crystal; space group; system; theory; remark; maximum zone-center phonon frequency (no LO-TO splitting) [cm^-1]
Al8PAs6Sb; R3m; -; r2SCAN meta-GGA; without LO-TO splitting; 444
ZrMoSe3Te; P3m1; under 1 GPa; rVV10; without LO-TO splitting; 309
In2GaN2As; P3m1; under +1.5% shear between [1-100] and [11-20]; DFT (PBEsol); without LO-TO splitting; 582
HfMo2NbN4; Pmm2; -; PET-OMat-S (machine-learned potential); without LO-TO splitting; 640
Sr2ZnCdO2Se2; Cm; -; r2SCAN meta-GGA; without LO-TO splitting; 514
InAl3P2As2; R3m; +2% (0001) biaxial strain, out-of-plane dimension fixed; DFT (PBEsol); without LO-TO splitting; 430
ScCu4In; F-43m; -; HSE06 hybrid DFT; without LO-TO splitting; 293
TaVSi2As2; P4mm; -; r2SCAN meta-GGA; without LO-TO splitting; 450